ScAlN2(100) [wurtzite (11-20)]/HgCdTe2(100) [zincblende (110)] junction | r2SCAN+rVV10 | ideal work of separation 0.754 J m⁻² | shortest film–substrate distance 2.17 Å | dipole-induced potential shift at the interface -1.81 eV
Au3Ba on amorphous HfO2 | r2SCAN (remark: a learned potential made the glass) | work function Φ of the detached electrode 2.36 eV | ideal work of separation with unrelaxed surfaces 1.61 J m⁻²
YRh2(110)/CuBS2(101) interface | r2SCAN+rVV10 with HSE06 band edges (remark: this method failed a lab check: a barrier's change between two metals on one substrate) | n-SBH 1.65 eV | p-SBH 1.08 eV
Y2ZrN3 (space group P-3m1) | r2SCAN | volume 13.6 Å3/atom
TlIn2GaSe4 (space group I222) | HSE06 | HSE06 hole complexity factor 1.7 | HSE06 hole effective mass along the lightest direction 0.35 m_0 | HSE06-calculated hole mass mh along the highest-mass direction 3.37 m_0 | smallest HSE06 direct gap between the top two valence bands near the band edge 1.18 eV | assured p-type complexity factor at the HSE06 level 1.7 | assured hole DOS mass mdh calculated with the HSE06 hybrid functional 0.72 m_0
R-3m CdCN2(01-12) on P6322 BaAl2O4(0001) | r2SCAN+rVV10 | ideal work of separation 1.17 J m⁻² | shortest film–substrate distance 1.89 Å | dipole-induced potential shift at the interface 0.302 eV
Tl2ZrO3 (space group Pnma) | r2SCAN (remark: the crystal is unstable) | energy liberated by reaction with solid Al 5.80 eV per Al atom
BeO(10-10)/RuAs2(010) junction | r2SCAN+rVV10 | ideal work of separation 0.372 J m⁻² | shortest film–substrate distance 2.54 Å | dipole-induced potential shift at the interface -0.0631 eV
P-3m1 La2O2S(01-11) on P4/nmm LaSF(101), fit 2 | r2SCAN+rVV10 | ideal work of separation 1.24 J m⁻² | shortest film–substrate distance 2.43 Å | dipole-induced potential shift at the interface -1.39 eV
Pm-3m ScRh3(100) on Pnma Nd2S3(100) | r2SCAN+rVV10 with HSE06 band edges (remark: this method failed a lab check: a barrier's change between two metals on one substrate; 4f levels left out) | n-SBH -0.455 eV | p-SBH 1.88 eV
NiGe(011)/Se(10-10) junction | r2SCAN+rVV10 (remark: this method failed a lab check: work of separation) | ideal work of separation 1.13 J m⁻²
ThOTe(001) grown on Ge(100) | r2SCAN+rVV10 with HSE06 band edges | valence band offset of ThOTe with respect to Ge -0.385 eV | conduction band offset of ThOTe with respect to Ge -0.514 eV
Ir(001) on MgO(001) (rock salt structure) | r2SCAN+rVV10 (remark: this method failed a lab check: a work of adhesion's change between two substrates) | ideal work of separation 1.16 J m⁻² | min(W_sep, 2γ_metal) 1.16 J m⁻² | θc 132 °
CdTe(111)B grown on cubic HfO2(111) | r2SCAN+rVV10 with HSE06 band edges | valence band offset of CdTe with respect to HfO2 2.42 eV | conduction band offset of CdTe with respect to HfO2 -1.72 eV
Imm2 Cu2SnTe3(101) on P-3m1 CaMg2Bi2(0001) | r2SCAN+rVV10 | shortest film–substrate distance 2.59 Å | dipole-induced potential shift at the interface 0.777 eV
Cu3Au(100)/LuN(100) junction | r2SCAN+rVV10 (remark: this method failed a lab check: work of separation) | ideal work of separation 1.88 J m⁻²
PtTe2(0001)/Ta3N5(001) interface | r2SCAN+rVV10 with HSE06 band edges (remark: this method failed a lab check: a barrier's change between two metals on one substrate) | n-SBH 1.53 eV | p-SBH 0.710 eV
AlAs/ZnSe, strained to AlAs (110) | HSE06 + spin-orbit coupling | valence band offset of AlAs with respect to ZnSe 0.511 eV | calculated Eg(AlAs) 1.99 eV | calculated Eg(ZnSe) 2.30 eV [observed: the interface of ZnSe with AlAs: valence band offset = 0.4 eV (AlAs's edge is the higher)]
Fm-3m Pd(100) on P4/nmm BaHfN2(001) | r2SCAN+rVV10 | shortest film–substrate distance 2.12 Å | dipole-induced potential shift at the interface 3.68 eV
LiSr2ReN4 (space group P21/m) | r2SCAN | electronic contribution to the dielectric constant from r2SCAN 4.91
Fd-3m ZnGa2O4(111) on Cm ScAl3N4(010) [wurtzite (11-20)] | r2SCAN+rVV10 | ideal work of separation 2.36 J m⁻² | shortest film–substrate distance 1.82 Å | dipole-induced potential shift at the interface 0.234 eV
hexagonal MoS2(0001)/BaBr2(001) junction | r2SCAN+rVV10 | ideal work of separation 0.271 J m⁻² | shortest film–substrate distance 3.31 Å | dipole-induced potential shift at the interface -0.145 eV
Ca4P2O(001)/NaCl(100) junction | r2SCAN+rVV10 | ideal work of separation 0.341 J m⁻² | shortest film–substrate distance 2.93 Å | dipole-induced potential shift at the interface 0.604 eV
MgO(100) grown on BaPbO3(121) | r2SCAN+rVV10 with HSE06 band edges | valence band offset of MgO with respect to BaPbO3 -0.0855 eV | conduction band offset of MgO with respect to BaPbO3 6.09 eV